r²SCAN gives Mg2N2Zn (space group I4/mmm) (temperature: 300, grain: 20) a c-axis κ_lat at room temperature from first-principles Boltzmann transport (r²SCAN) of 45.04 W/mK. r2SCAN+D4 gives Nb3TeBr3Cl4 (space group P3m1) a shear modulus of 14 GPa and a modulus of elasticity in tension of 35 GPa. GGA-PBEsol predicts that the (10-17) facet of Ga2Pt3 (space group R-3) has an E_surf of 1.44 J m-2. r²SCAN gives MnFeNi6 (space group Fm-3m) a resistivity–MFP product of 9.8 10⁻¹⁶ Ω m², a best-axis ρλ product of 9.8 10⁻¹⁶ Ω m², a highest ρλ among the transport axes of 9.8 10⁻¹⁶ Ω m² and a current spin polarisation (positive for majority spin) of 65 %. r²SCAN predicts that Lu2O6S (space group C2/c) has a compression modulus of 142 GPa. linear response in PBEsol gives COY3 (space group Fddd) an electron-phonon coupling constant of 0.31. r²SCAN predicts that Be4Ge4Hf3Lu (space group Fmm2) has a crystal density of 9.51 g/cm³, an E_compound − E_competing phases of 3 meV atom⁻¹, a cohesive energy per atom of 5.12 eV atom⁻¹ and a D(E_F) of 0.22 per eV per atom. r²SCAN predicts that La4Ir6O19 (space group I23) has a crystal density of 8.98 g/cm³, an E_compound − E_competing phases of 19 meV atom⁻¹, a cohesive energy per atom of 5.78 eV atom⁻¹ and a D(E_F) of 0.19 per eV per atom.